Computed values

[r2SCAN+rVV10] clean Mo(110) surface, MoCl5 adsorbed on a full inhibitor layer of HCOOH (bound by HCOOH → CHO2* + ½ H2; 7.2 per nm²), less one molecule per cell,, 1.54 nm² of surface per supercell: shortest adsorbate–surface Cl–Mo distance (Cl of the adsorbate, Mo of the surface) = 2.40 Å, z-position of the precursor Mo relative to the top heavy atom of the undisturbed layer = 1.4 Å, net charge of the adsorbed molecule by Bader charge analysis = -1.10 e